DFT results

compound & symmetry & case & method & remark & result \\
\hline
Hf$_5$CN$_4$(100) surface & C2/m & 13.9 Å slab & HSEsol & - & electron work function 4.0 eV \\
WC-type MoN & - & magnesium on the molybdenum site, 1 in every 27 substituted & r2SCAN+D3(BJ)-ATM & doubtful & substitution energy -1.8 eV \\
Sr$_4$Te$_3$ & R$\bar{3}$m & - & r2SCAN+SOC & - & calculated VBM–CBM gap 0.0 eV \\
Ir$_2$S$_3$(010) surface & Pbcn & 12.0 Å slab & HSE06 hybrid DFT & - & calculated VBM–CBM gap 0.7 eV \\
Y$_4$TaN$_5$(110) surface & I4 & 5.3 Å slab & DFT (PBEsol) & - & electron work function 2.5 eV \\
CsBrF6 & R-3m & - & DFT (PBEsol) & doubtful & direction-averaged hole mass m$_h$ (harmonic mean) 3.278 mₑ \\
Ti$_2$AgAl$_5$ & P4/mmm & germanium on the aluminum site (next to 8 Al and 4 Ti), 1 in every 20 substituted & HSE06 hybrid DFT & - & DOS within ~0.4 eV of E$_F$ 0.327 states/eV per atom \\
CaCdI4 & C2/m & neutral I-on-Ca antisite, 36-atom cell & r2SCAN+D3(BJ) & - & mean outward relaxation of the nearest neighbours around the defect 0.206 Å; maximum host-atom displacement Δr$_{max}$ 0.220 Å \\
Zr$_3$Ni$_4$Si$_2$(10$\bar{1}$0) surface & P$\bar{6}$2m & 5.4 Å slab & r2SCAN meta-GGA & - & electron work function 3.6 eV \\
CaSn$_3$S$_4$ & Cmmm & phosphorus on the sulfur site (next to 2 Ca and 4 Sn), 1 in every 16 substituted & HSE06 hybrid DFT & doubtful: it includes the strain energy of another functional's geometry & substitution energy 1.4 eV \\
YSc$_2$Ga$_3$N$_6$ & C2/m & - & r2SCAN meta-GGA & - & a 5.463 Å; length of lattice vector b 9.591 Å; c lattice constant 5.299 Å \\
ZrTiSi & P31m & - & r2SCAN meta-GGA & - & a 7.029 Å; c lattice constant 3.703 Å \\
Nb2IrPdSi2 & Pmc21 & Zn substituting for Si (site 1 of 2), 1 in 8 & MACE-MPA-0 (machine-learned potential) & - & substitution energy 1.7 eV \\
SiSe$_2$ & P2$_1$/c & chromium on the silicon site (site 1 of 2), 1 in every 8 substituted & r2SCAN+D3(BJ) & - & a 6.354 Å; length of lattice vector b 16.74 Å; c lattice constant 6.207 Å; average nearest-neighbor distance at the 4-coordinate dopant site 2.323 Å; volume change per atom -0.557 % \\
LiBa$_2$AgP$_2$ & P$\bar{6}$m2 & - & DFT (PBEsol) & - & V/N 25 Å³ per atom \\
Sc₄PdZnGa₂ & R-3m & - & DFT (PBEsol) & - & E$_{form}$ -0.7 eV/atom \\